First-principles data

AlAsCsH in P3m1, under biaxial strain of +1.6% in the (0001) plane by LDA → theoretical E_g^dir 1.615 eV